Computed values

An O atom (in Cl2OV; bonded to V, and to Hf of the surface) of the adsorbed product of the step O-H* + VOCl3 → O-VOCl2* + HCl on monoclinic HfO2(-111) hydroxylated to 2.3 bridged and 2.3 terminal OH groups/nm² (surface coverage 0.76 nm⁻²) was studied in HSE06 ΔSCF on r2SCAN+rVV10 geometries (remark: its lab check passed, but had no case like this; the product may have lower forms), where its O 1s core-level binding energy (CLBE, from the surface's pre-adsorption vacuum level, aligned to one measured peak) equals 535.87 eV and its O 1s binding energy shift relative to the substrate peak equals 0.67 eV.
Within HSE06 ΔSCF on r2SCAN+rVV10 geometries, a surface O atom (bonded to H and Ti, and to Mo of the adsorbate; 0.4 Å above the adsorbate-free surface's top heavy atom) beside the adsorbed product of the step O-H* + MoO2Cl2 → O-MoO2Cl* + HCl on surface-hydroxylated anatase TiO2(001) (4.7 OH_t/nm²) (surface coverage 0.78 nm⁻²) (remark: its lab check passed, but had no case like this; the real surface's full reconstruction is left out; the product may have lower forms) is found to have an O 1s core-level binding energy (CLBE, from the surface's pre-adsorption vacuum level, aligned to one measured peak) of 537.64 eV and an O 1s binding energy shift relative to the substrate peak of 1.88 eV.
Within r2SCAN ΔSCF on r2SCAN+rVV10 geometries, a surface O atom (bonded to 2 La, and to Ta of the adsorbate; level with the adsorbate-free surface's top heavy atom) beside the adsorbed product of the step O-Ta(NMe2)4* + H2O → O-Ta(NMe2)3(OH)* + HNMe2 (earlier: Ta(NMe2)5 binds at O-H and loses NMe2 as HNMe2) on (0001) face of hexagonal-phase La2O3 after hydroxylation, with OH at an areal density of 10.0 nm⁻² (surface coverage 0.83 nm⁻²) (remark: its lab check passed, but had no case like this; one of several forms of this termination; the surface is metastable, as it has a lower form; the product may have lower forms; a little less sure, as it converged slowly) is found to have an O 1s core-level binding energy (CLBE, from the surface's pre-adsorption vacuum level, aligned to one measured peak) of 532.78 eV.
Within HSE06 ΔSCF on r2SCAN+rVV10 geometries, an O atom (in C4H10AlO; bonded to C and Al; accepting an H bond from O) of the adsorbed product of the step O-H* + AlMe2(OiPr) → O-AlMe(OiPr)* + CH4 on hydroxylated wurtzite ZnO(10-10) slab with surface densities of 3.0 terminal OH, 3.0 bridging OH and 3.0 H2O per nm² (surface coverage 0.75 nm⁻²) (remark: its lab check passed, but had no case like this; the product may have lower forms) is found to have an O 1s core-level binding energy (CLBE, from the surface's pre-adsorption vacuum level, aligned to one measured peak) of 535.83 eV and an O 1s binding energy shift relative to the substrate peak of 0.88 eV.
Within r2SCAN ΔSCF on r2SCAN+rVV10 geometries, an O atom (bonded to Mo; accepting an H bond from O; one of 2 alike) of intact adsorbed MoO2Cl2 on (OH + H)/Ge(100)-(2×1) (one pair per dimer, all OH on one side of the row) (surface coverage 0.78 nm⁻²) (remark: its lab check passed, but had no case like this; less sure, as electrons probably drifted into a level that the hole pulls down) is found to have an O 1s core-level binding energy (CLBE, from the surface's pre-adsorption vacuum level, aligned to one measured peak) of 535.84 eV.
An O atom (bonded to 3 Al at 1.75 to 1.80 Å; 2.4 Å from the defect's centre; 3.4 Å into the amorphous Al2O3 from the electrode's outer plane) at F on O's site (1.8 Å into the amorphous Al2O3 from the electrode's outer plane) in a stack of amorphous Al2O3 between W(110) electrodes with 6.2 more O per nm² was studied in PBEsol ΔSCF on r2SCAN geometries (remark: atoms' shifts narrowly missed their lab check; one small model of the interface; the stack has a lower, rebuilt form; includes a wider rearrangement of the stack; atoms move off their sites; the oxide's binding energies are probably too high), where its O 1s core-electron binding energy (CEBE) from the Fermi level, with one-line calibration to experiment equals 531.64 eV.
An O atom (bonded to 3 Pt of the surface) of reacted O3 (split into O2 (on Pt) and O (on Pt)) on bare Pt(111) surface (surface coverage 0.94 nm⁻²) was studied in r2SCAN ΔSCF on r2SCAN+rVV10 geometries (remark: other products may be lower), where its EB(O 1s) (EF = 0, calibrated to one experimental line) equals 529.87 eV.
An O atom (bonded to C, and to Cu of the surface; accepting an H bond from O) of intact adsorbed acetylacetone (enol) on bare Cu(100) (coverage 0.99 per nm²) was studied in PBEsol ΔSCF on r2SCAN+rVV10 geometries (remark: its lab check passed, but had no case like this), where its EB(O 1s) (EF = 0, calibrated to one experimental line) equals 530.90 eV.